Simulation summary

crystal & space group & case & theory & remark & surface energy [J/m^2] \\
\hline
Ba$_4$PBiO(100) slab & I4mm & 7.7 Å film & MACE-MPA-0 (machine-learned potential) & - & 0.42 \\
Au$_6$BaGe(11-20) slab & R-3m & 10.2 Å film & r2SCAN meta-GGA & - & 0.79 \\
Al$_3$Cu$_2$Ni(110) slab & P4/mmm & 10.4 Å film & HSE03 & doubtful: it includes the strain energy of another functional's geometry & 1.16 \\
Al$_3$AsSb$_2$(10-10) slab & P6$_3$mc & 11.0 Å film & HSE06 hybrid DFT & - & 0.54 \\
Zn$_4$AgAu$_2$(0001) slab & R-3m & 6.9 Å film & DFT (PBEsol) & - & 1.05 \\
Al$_2$Co$_3$Mg(110) slab & P4/mmm & 6.1 Å film & r2SCAN meta-GGA & doubtful: it includes the strain energy of another functional's geometry & 1.99 \\
Sc4GeTe4 & C2/m & (110) surface, 7.6 Å film & HSE06 hybrid DFT & doubtful: it includes the strain energy of another functional's geometry & 0.95 \\
ZnZrHfMg(110) slab & P4mm & 10.9 Å film & r2SCAN meta-GGA & - & 1.55 \\
ordered Hf$_{0.5}$Zr$_{0.5}$B$_2$(11-20) slab & P6/mmm & 7.9 Å film & DFT (PBEsol) & - & 3.89 \\
MoZrO$_4$(100) slab & Cmmm & 6.7 Å film & DFT (PBEsol) & - & 0.92 \\
AlIn$_2$N$_2$As(100) slab & Imm2 & 3.7 Å film & rev-vdW-DF2 & doubtful: it includes the strain energy of another functional's geometry & 0.75 \\
NiSn3 & P63/m & (0001) surface, 7.9 Å film & PET-OMat-S (machine-learned potential) & - & 0.45 \\
PdIrNb$_2$(110) slab & P4/mmm & 4.0 Å film & HSE06 hybrid DFT & doubtful: it includes the strain energy of another functional's geometry & 2.51 \\
Ag$_5$Zr(110) slab & P4/mmm & 8.3 Å film & HSE06 hybrid DFT & doubtful: it includes the strain energy of another functional's geometry & 1.06 \\
IrSrSi(100) slab & P4/nmm & 8.2 Å film & DFT (PBEsol) & - & 1.22 \\
Pd$_2$MgCa$_2$(100) slab & Immm & 6.5 Å film & vdW-DF-cx & doubtful: it includes the strain energy of another functional's geometry & 1.19 \\